O5 Pd3 Ti1 [P2/m, monoclinic]
functional: HSE06
calculated bandgap energy: 0.96 eV

Fe1 Lu4 O10 Sb1 [Pm, monoclinic]
functional: r2SCAN+U
maximum local moment m_max: 3.83 Bohr magnetons
lowest energy among non-FM spin configurations, referenced to FM: -116 meV per magnetic atom

Cu1 O3 Pr1 [R-3c, rhombohedral]
functional: r2SCAN+U
G: 86 GPa
elastic modulus (E): 224 GPa

(10-12)-oriented Au1 Ba1 P1 surface [P6_3/mmc, hexagonal]
functional: r2SCAN+rVV10
electron work function: 2.90 eV

K2TiO3 [Cmcm]
functional: r2SCAN+rVV10
crystal density: 3.09 g/cm^3
ΔE vs. competing phases: -61 meV atom⁻¹
cohesive energy E_c: 5.25 eV/atom
observed: density = 3.1 g/cm³

B9 Bi2 S9 [P-3m1, trigonal]
functional: HSE06
calculated bandgap energy: 0.63 eV

(101)-oriented Ga2 In1 Mn1 Ti4 surface [P4/mmm, tetragonal]
functional: r2SCAN
surface energy per unit area: 1.65 J/m^2

Bi1 Hg4 Li1 S3 [P-43m, cubic]
functional: r2SCAN with spin-orbit coupling
E_inv (r2SCAN, negative for inverted bands): -1.31 eV

S3 Y2 [R-3c, rhombohedral]
functional: SCAN
magnetization M: 0.00 Bohr magnetons per atom

Sb1 Sc1 Se2 [Pmc2_1, orthorhombic], without spin polarization
functional: r2SCAN+rVV10
formation enthalpy: -1.25 eV/atom

WFe [P63/mmc], (20-23) surface
functional: r2SCAN
surface energy per unit area: 3.03 J/m^2

Hg1 In1 Sb1 Te1 [Cmmm, orthorhombic]
functional: r2SCAN+rVV10
crystal density: 6.37 g/cm^3
ΔE vs. competing phases: 104 meV atom⁻¹
cohesive energy E_c: 2.29 eV/atom
density of states at the Fermi level: 0.01 per eV per atom

Ga2 N4 Zn3 [P6_3/mmc, hexagonal]
functional: the learned potential PET-MAD, at its own relaxed structure and not DFT's
volume after relaxation with a machine learning potential: 11.56 A^3/atom
MLIP formation energy (MLIP-relaxed structures): -0.256 eV/atom
ML-potential decomposition energy (negative if stable, all structures relaxed with the same potential): 63 meV atom⁻¹

Mg1 Mn4 Te5 [I4/mmm, tetragonal]
functional: r2SCAN+rVV10
G: 15 GPa
elastic modulus (E): 37 GPa

Nb2 O9 V4 [P1, triclinic]
functional: r2SCAN
mean atomic volume: 10.7 A^3/atom

H1 N1 O1 Si1 [Cc, monoclinic]
functional: a learned potential, on a structure that the potential relaxed and DFT didn't
volume of the MLFF-optimized structure without DFT optimization: 11.99 A^3/atom
formation energy from a machine-learning potential on its own relaxed structure without DFT relaxation: -1.647 eV/atom
machine-learned force field energy above the hull of competing phases (MLFF-optimised geometry, not optimised by DFT): 23 meV atom⁻¹